Calculated properties

| Crystal | Symmetry | Theory | Calculated energy band gap [eV] |
|---|---|---|---|
| Ba2BeN2 | C2/m | HSE06 | 1.74 |